Simulation summary

compound & space group & system & theory & lowest optical phonon at the zone centre (negative if imaginary) [cm⁻¹] \\
\hline
trigonal Al$_2$NP & P3m1 & [0001]–[1-100] shear strain: +6.75% & PET-OMat-S (machine-learned potential) & 152.8 \\